Simulation summary

LAK on r²SCAN geometries gives a Ga atom (bonded to 4 O; 3.62 Å from the defect) at an O vacancy holding two H (charge 0; as two H on metals; the missing O was bonded to 1 Ga and 3 Zn; nearest metals Ga at 1.8 Å, Zn at 2.1 Å, Zn at 2.2 Å, Zn at 3.1 Å and Zn at 3.2 Å) in amorphous Ga-Zn oxide (Ga:Zn = 1:2) (remark: such values missed their lab check; a learned potential made the glass; includes a lasting rearrangement of the glass) a gallium-71 quadrupolar coupling C_Q of 11.2 MHz.
DFT (r2SCAN) gives a Ga atom (bonded to 4 O; to 5 O without the defect; 2.48 Å from the defect) at interstitial H (charge -1; as a hydroxyl; nearest metals Ga at 2.5 Å, Zn at 2.5 Å, Ga at 2.5 Å, Ga at 2.5 Å and Ga at 2.7 Å) in In-Ga-Zn oxide (amorphous, 1:4:1 metal atomic ratio) (remark: such values missed their lab check; a learned potential made the glass; metals trap two of the electrons, and in HSE06 such forms are almost never as stable as charge +1; includes a lasting rearrangement of the glass) a gallium-71 quadrupolar coupling C_Q of -29.2 MHz and an electric field gradient asymmetry parameter of 0.56.